Computed values

Formula  Symmetry  Method  Remark  Total magnetic moment per atom [μB/atom]
MnCoIrSi  F-43m, cubic  r²SCAN  -  1.25
Ni2MoO6  C222, orthorhombic  r2SCAN+U  -  0.00
BeF2 (beryllium fluoride)  I41/a, tetragonal  r2SCAN0  -  0.00
BaTiP2  P4/nmm, tetragonal  r²SCAN  -  0.00
AlSi6  Amm2, orthorhombic  r²SCAN  -  0.00
Ti3O4  Pmmm  r2SCAN+U  -  0.00
Sr4NiRuO8  Cmmm  r²SCAN  the magnetic order is undecided  0.29
Ti3Fe4Ge6  P21/m, monoclinic  GGA-PBEsol  -  0.00
NaCrF6  R-3, rhombohedral  r2SCAN+U  the magnetic order is undecided  0.12
ZnSiO3 (zinc metasilicate)  R-3, rhombohedral  r²SCAN  -  0.00
BaCu2S2  P-3m1, trigonal  r2SCAN+rVV10  -  0.00
Sr2Au2BiAs  Pmma, orthorhombic  r2SCAN+rVV10  -  0.00
KMnMoO4F  C2/c, monoclinic  HSE  -  0.00
Li5Ni6O9  P1, triclinic  r2SCAN+U  -  0.15
SnSe3  P21/m, monoclinic  r2SCAN+rVV10  -  0.00
YRuVO6  Pc, monoclinic  r²SCAN  -  0.00
Ag2IrWO6  P21/m, monoclinic  r²SCAN  the magnetic order is undecided  0.10
Fe3Al8  Cmcm, orthorhombic  r²SCAN  -  0.00
Sc3Si4Bi3  Pmmm, orthorhombic  r2SCAN+rVV10  -  0.00
Sn2O4Se  P2  r2SCAN+rVV10  -  0.00
CsK2Mg4Ga4(NO)F24·H2O  P1, triclinic  r²SCAN  -  0.00
Au2VSb  C2/m, monoclinic  r2SCAN+rVV10  the magnetic order is undecided  0.00
La2Pd2S5  Amm2, orthorhombic  r2SCAN+rVV10  -  0.00
Bi2Al4O8(O2)  Pbam, orthorhombic  r2SCAN+rVV10  -  0.00
TlPb2BiO4  Cmm2, orthorhombic  r2SCAN+rVV10  -  0.00
Ge2Se5  C2, monoclinic  r2SCAN+rVV10  -  0.00
Sr4GeTe2  I-42d, tetragonal  r2SCAN+rVV10  -  0.00
BaWCu2  P-3m1, trigonal  r²SCAN  the magnetic order is undecided  0.00
RuO3 (ruthenium trioxide)  Cmc21, orthorhombic  r2SCAN+rVV10  -  0.00
Fe4Co8Al3P  R-3m  r²SCAN  -  1.38
LaYHfSe5  P212121, orthorhombic  r2SCAN+rVV10  -  0.00
Nb4BeSi  P4/mcc, tetragonal  r²SCAN  -  0.00